Calculated properties

At the HSE06 level, a vacancy of Al next to interstitial H in θ-Al2O3 in C2/m (charge -1, spin 1/2, on the Al site with 4 O at a mean 1.77 Å, about Cs symmetry, nucleus: O with 4 Al at 1.80 to 2.02 Å, 2.61 Å from the atom with the most spin, mean of 2 alike) shows a ¹⁷O principal hyperfine coupling constant (smallest in magnitude) of -1.48 MHz, an intermediate-magnitude principal value of the ¹⁷O hyperfine tensor of -1.53 MHz, an oxygen-17 hyperfine interaction tensor eigenvalue farthest from zero of -18.7 MHz and a core spin-polarisation contribution to A_iso(¹⁷O) of 4.39 MHz.